formula	symmetry	system	functional	result
AlCuNi	Imma, #74	-	DFT-PBEsol	density ρ 6.744 g/cm^3; mean nearest-neighbour (NN) spacing 2.460 Å; length of lattice vector a 4.598 Å; unit-cell parameter b 4.827 Å; c-axis length 6.622 Å; average distance from the Ni site to its 6 nearest neighbors 2.371 Å
ordered Ba0.25Ca0.75O	Pm-3m, #221	-	DFT-r2SCAN	Hill-averaged shear modulus GH 60.10 GPa; Young's modulus (Voigt–Reuss–Hill average) 150.0 GPa; second-order elastic constant C11 185.7 GPa; second-order elastic constant C12 56.06 GPa; second-order elastic constant C44 57.15 GPa
Al5N2PAs2	R3m	R3m order with 40% unlike pairs	DFT-PBEsol	cell volume per atom 16.9 Å3/atom
C12H4Cl4S4	P21/c, #14	3 GPa	DD-RSH-CAM	calculated energy band gap 4.14 eV